CuSn$_2$Sb$_3$ (space group Cc, #9), Ga$_{\mathrm{Sn}}$ defect (site 2 of 2), 1 in 12 by r2SCAN => length of lattice vector a 7.729 angstrom, b-axis lattice constant 13.38 angstrom, length of lattice vector c 7.701 angstrom, mean distance between the dopant and its 4 nearest neighbours 2.690 angstrom, relative change in volume per atom -1.444 %
Ag$_2$InGaGeO$_6$ (space group C2, #5) by r2SCAN => bulk modulus B 107 GPa